Calculations on CuMnInTe3 in Cm with r2SCAN+rVV10 yield a G-modulus of 17.3 GPa, a Young's modulus E of 46.4 GPa, a Poisson's ratio of 0.34, a theoretical density of 5.66 g/cc, a bulk modulus B of 48.0 GPa and a universal anisotropy index (5G_V/G<sub>R</sub> + K<sub>V</sub>/K<sub>R</sub> − 6) of 0.79.

With r2SCAN, we obtain for Mg<sub>3</sub>RuPd<sub>2</sub>In<sub>3</sub> in No. 189 a colour parameter L* of 81, a CIELAB a* of 2, a CIELAB b* of 1 and a chroma in the CIE L*a*b* colour space of 2.

Calculations on Pa3PuN7 in Cmcm with r2SCAN yield a ΔE<sub>f</sub> of -1.70 eV/atom.

With r2SCAN, we obtain for inverse Heusler Fe<sub>2</sub>NiSi an atomic volume of 11.1 A^3/atom.

Calculations on Sm3CuSnS7 in P63 with HSE06 (remark: 4f levels left out) yield a theoretical lowest direct bandgap of 2.66 eV, a theoretical E<sub>g</sub> (with SOC) of 2.64 eV and a theoretical SOC-corrected minimum direct gap of 2.64 eV.

With r2SCAN, we obtain for YIrZn<sub>2</sub> in No. 62 a wavelength of the dip in R(λ) of 410 nm and a reflectance at the dip of 47 %.

Calculations on AgAu5Ga2 in Immm with r2SCAN yield a bulk resistivity times mean free path along the axis where the product is largest of 13.3 ×10⁻¹⁶ Ω m².

With r2SCAN+rVV10, we obtain for Ca<sub>3</sub>Pd<sub>4</sub>Bi<sub>8</sub> in No. 55 a G-modulus of 22.9 GPa, a Young's modulus E of 60.8 GPa, a Poisson's ratio of 0.33, a theoretical density of 9.55 g/cc, a bulk modulus B of 57.7 GPa and a universal anisotropy index (5G_V/G<sub>R</sub> + K<sub>V</sub>/K<sub>R</sub> − 6) of 0.23.

With r2SCAN shifted to the HSE06 gap, we obtain for In2TiO5 in Pnma a RI (long-wavelength limit) of 2.13, a high-frequency dielectric constant of 4.55, a refractive index at a wavelength of 589 nm of 2.20, a Δn(λ → ∞) of 0.107, a birefringence value (Δn) at λ = 589 nm of 0.113 and an Abbe number V<sub>d</sub> of 24.

With r2SCAN+rVV10, we obtain for ordered In<sub>3.5</sub>Ga<sub>0.5</sub>Bi in No. 15 a DOS(E<sub>F</sub>) (with SOC) of 0.41 per eV per atom.

With r2SCAN, we obtain for Ti<sub>3</sub>CO<sub>3</sub> in No. 11 an elastic constant C<sub>46</sub> of -15.0 GPa.

With r2SCAN, we obtain for TaMo<sub>3</sub>B<sub>2</sub>C<sub>2</sub> in No. 38 a G-modulus of 214 GPa, a Young's modulus E of 528 GPa, a Poisson's ratio of 0.23, a theoretical density of 10.1 g/cc, a bulk modulus B of 331 GPa and a universal anisotropy index (5G_V/G<sub>R</sub> + K<sub>V</sub>/K<sub>R</sub> − 6) of 0.14.

With r2SCAN+rVV10, we obtain for Cs<sub>4</sub>Ca<sub>3</sub>InCl<sub>12</sub> in No. 229 an avg. Bader charge (Cs) of 0.89 e, an avg. Bader charge (Ca) of 1.58 e, an avg. Bader charge (In) of 1.32 e and an avg. Bader charge (Cl) of -0.80 e.

With HSE06, we obtain for ZnSnO<sub>2</sub> in No. 12 a theoretical lowest direct bandgap of 2.81 eV, a theoretical E<sub>g</sub> (with SOC) of 2.39 eV and a theoretical SOC-corrected minimum direct gap of 2.81 eV.

With r2SCAN+U, we obtain for Cs<sub>2</sub>RbCoF<sub>6</sub> in No. 71 a nearest-neighbour Co–F distance of 1.91 Å, a nearest-neighbour Rb–F distance of 2.67 Å and a nearest-neighbour Cs–F distance of 3.25 Å.

With r2SCAN, we obtain for CoRh<sub>5</sub>Ir<sub>4</sub> in No. 123 a DOS(E<sub>F</sub>) (with SOC) of 1.07 per eV per atom and an E<sub>coh</sub> (SOC) of 5.66 eV/atom.